Simulation summary

According to RPBE on rescaled r²SCAN geometries, a single Cl atom inserted into amorphous TaN (not ZPE-corrected, mean across cells) (remark: not checked against measurements; an unconverged hop may be higher; a most stable site has a host atom moved to another place, and a lower one may have been missed; the glass itself settled at a site, which makes this unsure; the glass itself settled at a saddle, which makes this unsure; leaves out a cell with no converged saddle; for H in metallic glasses such barriers are mostly above the measured ones; a learned potential made the glass) has an energy barrier to diffusion E_diff of 4.28 eV.